Computed values

WC run on Au₂ZnSnS₃Se in P1 (remark: doubtful: it includes the strain energy of another functional's geometry) finished: formation energy per atom = -0.25 eV/atom
PBEsol run on NaAlS₂ in R-3m, in the AgAlS₂ lattice finished: calculated band gap = 1.72 eV
HSE06 run on Li₂Tl₂SSe₃ in C2 finished: formation energy per atom = -0.72 eV/atom
SevenNet-l3i5 (machine-learned potential) run on Cs2Na3LiF6 in C2 finished: volume per atom = 17.4 Å³/atom
BEEF-vdW run on CaMgGa₃ in I-4m2 finished: near-Fermi-level density of states (DOS, window half-width ≈ 0.2 eV) = 0.251 states/eV per atom
PBEsol run on Pd₂AgZn₆ in P-62m finished: room-temperature resistivity = 9.6 μΩ·cm
r2SCAN run on CaWO₄ in I4₁/a, +0.75% (001) biaxial strain finished: E_strain = 0.807 meV atom⁻¹, average in-plane normal stress (+ tensile, − compressive) = 1.308 GPa
EAM (force field) run on Zr4Ta4AgAu3 in I4mm (remark: doubtful: it relaxed to a cell whose proportions differ from the given one's by over 8%) finished: volume per atom = 19.8 Å³/atom